First-principles data

PBEsol run on CaCO3-IIIb, neutral missing calcium atom (v_Ca) (8-fold site), relative to the pure elements, supercell of 40 atoms (remark: doubtful: this method may have relaxed the cell to another structure than the given one) finished: formation enthalpy = 9.74 eV
PET-MAD-S 1.6 (machine-learned potential) run on Bi1 Ga1 Zn1 [#216], neutral zinc-on-bismuth antisite (Zn_Bi), relative to the pure elements, supercell of 24 atoms finished: formation enthalpy = -0.01 eV
r²SCAN run on Ca1 Mg2 Pd9 [#123], neutral calcium-on-palladium antisite (Ca_Pd) (site 2 of 4), relative to the pure elements, supercell of 24 atoms finished: formation enthalpy = -0.56 eV
PET-OMat-S (machine-learned potential) run on Sr4N2HBr [R-3m], neutral Sr vacancy (3-fold site), 32-atom cell, from the pure elements finished: formation enthalpy = 3.85 eV
optB88-vdW run on Co1 Ga4 Ru1 Sc3 [#143], neutral missing scandium atom (v_Sc), relative to the pure elements, supercell of 27 atoms (remark: doubtful: it includes the strain energy of another functional's geometry) finished: formation enthalpy = 2.97 eV
PBEsol run on Bi1 C1 Ge1 Sc4 [#11], neutral germanium self-interstitial (Ge_i), relative to the pure elements, supercell of 28 atoms finished: formation enthalpy = 0.66 eV
PET-OMat-S (machine-learned potential) run on Cu2 La1 Mg6 [#123], neutral missing magnesium atom (v_Mg) (site 3 of 3), relative to the pure elements, supercell of 72 atoms finished: formation enthalpy = 1.03 eV
r²SCAN run on half-Heusler GdNiBi, neutral nickel self-interstitial (Ni_i), relative to the pure elements, supercell of 24 atoms (remark: doubtful: it includes the strain energy of another functional's geometry) finished: formation enthalpy = 1.70 eV
TM run on Al3 Cu4 [#148], neutral missing aluminum atom (v_Al), supercell of 28 atoms, under copper-rich conditions (remark: doubtful: it includes the strain energy of another functional's geometry) finished: formation enthalpy = 0.53 eV
PBEsol run on Si6 Sn1 [#12], neutral missing silicon atom (v_Si) (site 4 of 6), supercell of 42 atoms, under tin-rich conditions finished: formation enthalpy = 3.33 eV
AM05 run on Al3 Co2 Mn1 [#123], neutral manganese-on-cobalt antisite (Mn_Co), relative to the pure elements, supercell of 24 atoms (remark: doubtful: it includes the strain energy of another functional's geometry) finished: formation enthalpy = 1.01 eV
BEEF-vdW run on Ag1 Ge2 Y2 [#127], neutral nitrogen at an interstitial site (N_i), relative to the pure elements, supercell of 30 atoms (remark: doubtful: it includes the strain energy of another functional's geometry) finished: formation enthalpy = -0.95 eV
PBEsol run on Hf2 N6 Y1 Zr3 [#2], neutral missing zirconium atom (v_Zr) (site 2 of 2), relative to the pure elements, supercell of 36 atoms finished: formation enthalpy = 3.15 eV
r²SCAN run on MoVS4, neutral S vacancy (next to 1 Mo and 2 V) in a sheet, 36-atom cell, from the pure elements finished: formation enthalpy = 1.81 eV
MACE-MPA-0 (machine-learned potential) run on Li1 O6 Sr3 Ta1 [#167], neutral tantalum-on-lithium antisite (Ta_Li), relative to the pure elements, supercell of 44 atoms finished: formation enthalpy = 4.13 eV
r²SCAN run on Ba2 Cu1 Ge1 Si2 [#69], neutral copper-on-silicon antisite (Cu_Si), relative to the pure elements, supercell of 24 atoms finished: formation enthalpy = 1.47 eV
r²SCAN run on Ni3 Pd1 Sn4 Sr2 [#115], neutral nickel-on-tin antisite (Ni_Sn) (site 3 of 3), relative to the pure elements, supercell of 30 atoms finished: formation enthalpy = 2.00 eV
SevenNet-l3i5 (machine-learned potential) run on Au5 Ca4 Si3 [#8], neutral missing calcium atom (v_Ca) (next to 7 Au, 4 Ca and 5 Si), relative to the pure elements, supercell of 36 atoms finished: formation enthalpy = 2.47 eV
r2SCAN+rVV10 run on In3 N7 Sc2 Y2 [#160], neutral missing indium atom (v_In) (site 1 of 3), relative to the pure elements, supercell of 42 atoms finished: formation enthalpy = 6.05 eV
r²SCAN run on S1 Se3 Sr4 [#13], neutral missing strontium atom (v_Sr) (next to 2 S and 4 Se), relative to the pure elements, supercell of 32 atoms finished: formation enthalpy = 7.66 eV
MACE-MPA-0 (machine-learned potential) run on BaPt4Pd8 [C2/m], neutral Pd interstitial, 26-atom cell, from the pure elements finished: formation enthalpy = 1.59 eV
r2SCAN+SOC run on B4 Ca2 Ir5 [#69], neutral missing iridium atom (v_Ir) (site 1 of 3), relative to the pure elements, supercell of 44 atoms finished: formation enthalpy = 3.04 eV
HSE06 run on TiMoCu [P4/nmm], neutral Mo-on-Cu antisite, 24-atom cell, from the pure elements (remark: doubtful: it includes the strain energy of another functional's geometry) finished: formation enthalpy = 1.45 eV
PBEsol run on ZrCoGa2 [Cmcm], neutral Ga-on-Co antisite, 32-atom cell, from the pure elements finished: formation enthalpy = 0.52 eV
BLYP run on Au1 In1 Ni2 Sb1 [#156], neutral missing antimony atom (v_Sb), relative to the pure elements, supercell of 45 atoms (remark: doubtful: it includes the strain energy of another functional's geometry) finished: formation enthalpy = 0.20 eV
AM05 run on Cd1 Hg1 Te4 Zn2 [#38], neutral tellurium self-interstitial (Te_i), relative to the pure elements, supercell of 32 atoms (remark: doubtful: it includes the strain energy of another functional's geometry) finished: formation enthalpy = 1.92 eV
HSE06+D3(BJ) run on S6 Se2 Sn3 Ti1 [#164], neutral missing sulfur atom (v_S) (site 1 of 3), relative to the pure elements, supercell of 36 atoms (remark: doubtful: it includes the strain energy of another functional's geometry) finished: formation enthalpy = 1.99 eV
HSE06 run on Zr6NbMoC8 [C2/m], neutral Nb-on-Zr antisite (site 3 of 3), 48-atom cell, from the pure elements (remark: doubtful: it includes the strain energy of another functional's geometry) finished: formation enthalpy = 0.62 eV
rVV10 run on Nb1 S2 Se2 W1 [#156], neutral missing niobium atom (v_Nb) (next to 6 Se), relative to the pure elements, supercell of 48 atoms finished: formation enthalpy = 3.37 eV
r2SCAN+SOC run on P1 Sb3 Zr5 [#193], neutral missing antimony atom (v_Sb), relative to the pure elements, supercell of 36 atoms (remark: doubtful: it includes the strain energy of another functional's geometry) finished: formation enthalpy = 3.07 eV
MACE-MPA-0 (machine-learned potential) run on In1 Pd1 Zr6 [#200], neutral zirconium-on-indium antisite (Zr_In), relative to the pure elements, supercell of 32 atoms finished: formation enthalpy = 1.27 eV
PBEsol run on Cd4Zn3Te7 [Imm2], neutral Cu interstitial, 28-atom cell, from the pure elements (remark: doubtful) finished: formation enthalpy = 1.85 eV